Calculated properties

hexagonal La2O3 in P-3m1, no. 164, zirconium–vacancy defect pair (ZrLa–VO), charge -2, spin 3/2, on the O site with 4 La at a mean 2.39 Å, about C3v symmetry, nucleus: La with 7 O at 2.39 to 2.79 Å, 3.87 Å from the atom with the most spin, mean of 3 alike
functional: PBEsol on HSE06 geometries
remark: hardly checked against measurements for such a metal; the orbital term is left out, and may be large; the isotropic part lacks core polarization
isotropic hyperfine constant a_iso of ¹³⁹La: 3.63 MHz
anisotropic ¹³⁹La hyperfine coupling constant b (A∥ = a + 2b): 0.75 MHz